Computed values

According to PBEsol on HSE06 geometries, a nearest-neighbor V_{O}–W_{Hf} pair in monoclinic hafnium oxide (charge +1, spin 1/2, on the O site with 4 Hf at a mean 2.20 Å, about C1 symmetry, nucleus: W with 6 O at 1.94 to 2.21 Å, part of the defect and with the most spin) has a net spin on the atom (in its Voronoi cell) of 0.721 electrons.
According to PBEsol on HSE06 geometries, F on O's site next to Y on Hf's site in HfSiO4 (I41/amd) (charge -1, spin 1/2, about Cs symmetry, nucleus: Hf with 7 O at 2.10 to 2.23 Å and 1 F at 2.34 Å, 3.3 Å from the atom with the most spin) (remark: this charge is never the stable one) has a net spin on the atom (in its Voronoi cell) of 0.019 electrons.
At the HSE06 level, Hf on Al's site in wurtzite AlN (P63mc) (charge -1, spin 1, about Cs symmetry, nucleus: Al with 4 N at 1.81 to 1.90 Å, 3.24 Å from the atom with the most spin, mean of 2 alike) (remark: the ground state is unsure) shows a net spin on the atom (in its Voronoi cell) of 0.020 electrons, a net s spin on the atom (in its PAW sphere) of 0.008 electrons, a net p spin on the atom (in its PAW sphere) of 0.008 electrons and a net d spin on the atom (in its PAW sphere) of 0.002 electrons.
At the DD-PBE0 on HSE06 geometries level, a nearest-neighbor Ta_{Hf}–La_{Hf} pair in HZO (Pc) (polar orthorhombic phase, Hf and Zr in alternate (001) planes, charge -1, spin 1/2, about C1 symmetry, nucleus: La with 8 O at 2.22 to 2.96 Å, part of the defect, 3.79 Å from the atom with the most spin) shows a net spin on the atom (in its Voronoi cell) of 0.006 electrons.
At the DD-PBE0 on HSE06 geometries level, Pt on Si's site next to Sb on Si's site in diamond cubic Si (Fd-3m) (charge 0, spin 1/2, about Cs symmetry, nucleus: Si with 3 Si at 2.33 to 2.35 Å and 1 Sb at 2.53 Å, 4.07 Å from the atom with the most spin) shows a net spin on the atom (in its Voronoi cell) of 0.033 electrons.
At the DD-PBE0 on HSE06 geometries level, Cl on O's site next to N on O's site in monoclinic ZrO2 (P21/c) (charge -1, spin 1/2, on the O site with 4 Zr at a mean 2.21 Å and the O site with 3 Zr at a mean 2.09 Å, about C1 symmetry, nucleus: Zr with 6 O at 2.10 to 2.28 Å and 1 Cl at 2.42 Å, with the most spin) shows a net spin on the atom (in its Voronoi cell) of 0.380 electrons.
According to r2SCAN on HSE06 geometries, a nearest-neighbor V_{C}–Mg_{C} pair in diamond (carbon) (charge -2, spin 1, about D3d symmetry, nucleus: C with 3 C at 1.50 Å and 1 Mg at 2.07 Å, with the most spin, mean of 6 alike) has a net spin on the atom (in its Voronoi cell) of 0.243 electrons.
According to PBEsol on HSE06 geometries, a nearest-neighbor Si_{C}–N_{C} pair in 4H-silicon carbide (P6_3mc) (4H polytype, charge 0, spin 1/2, on the hexagonal site of C and the quasi-cubic site of C, about Cs symmetry, nucleus: Si with 4 Si at 2.15 to 2.19 Å, part of the defect, 2.17 Å from the atom with the most spin) (remark: this charge is never the stable one) has a net spin on the atom (in its Voronoi cell) of 0.010 electrons.
At the r2SCAN on HSE06 geometries level, a nearest-neighbor Zr_{La}–Y_{La} pair in A-type lanthanum oxide (charge 0, spin 1/2, about Cs symmetry, nucleus: La with 7 O at 2.34 to 2.77 Å, 6.46 Å from the atom with the most spin, mean of 2 alike) (remark: this charge is never the stable one) shows a net spin on the atom (in its Voronoi cell) of 0.005 electrons.
According to DD-PBE0 on HSE06 geometries, a nearest-neighbor Sn_{Ga}–O_{As} pair in zinc-blende gallium arsenide (F-43m) (charge +1, spin 1/2, about C3v symmetry, nucleus: Ga with 4 As at 2.45 to 2.46 Å, 8.11 Å from the atom with the most spin, mean of 3 alike) (remark: this charge is never the stable one) has a net spin on the atom (in its Voronoi cell) of 0.006 electrons.
According to PBEsol on HSE06 geometries, Tc on In's site in bixbyite In2O3 (Ia-3) (charge +3, spin 1/2, on the In site with 6 O at a mean 2.19 Å, about C2 symmetry, nucleus: In with 6 O at 2.10 to 2.39 Å, 3.92 Å from the atom with the most spin, mean of 2 alike) has a net spin on the atom (in its Voronoi cell) of 0.001 electrons.
At the r2SCAN on HSE06 geometries level, a nearest-neighbor Zn_{Sn}–Sb_{Sn} pair in tetragonal rutile tin dioxide (charge +1, spin 1, about C1 symmetry, nucleus: Sn with 6 O at 2.00 to 2.14 Å, 2.14 Å from the atom with the most spin) shows a net spin on the atom (in its Voronoi cell) of -0.008 electrons.
According to r2SCAN on HSE06 geometries, a nearest-neighbor S_{P}–O_{P} pair in zinc-blende gallium phosphide (charge +1, spin 1/2, about Cs symmetry, nucleus: P with 4 Ga at 2.36 Å, 5.98 Å from the atom with the most spin, mean of 2 alike) (remark: this charge is never the stable one) has a net spin on the atom (in its Voronoi cell) of 0.018 electrons.
According to r2SCAN on HSE06 geometries, the point defect Hg_{Ga} in beta-gallium oxide (C2/m) (charge +1, spin 1, on the Ga site with 6 O at a mean 2.00 Å, about Cs symmetry, nucleus: Hg with 6 O at 2.09 to 2.20 Å, part of the defect and with the most spin) has a net spin on the atom (in its Voronoi cell) of 0.413 electrons.
At the PBEsol on HSE06 geometries level, P on Ge's site next to interstitial O in zinc-blende SiGe (F-43m) (an ordered alloy, charge 0, spin 1/2, about Cs symmetry, nucleus: Si with 4 Ge at 2.40 to 2.41 Å, 5.94 Å from the atom with the most spin, mean of 2 alike) (remark: this charge is never the stable one; probably depends on the cell's size; sensitive to the k-mesh) shows a net spin on the atom (in its Voronoi cell) of 0.014 electrons.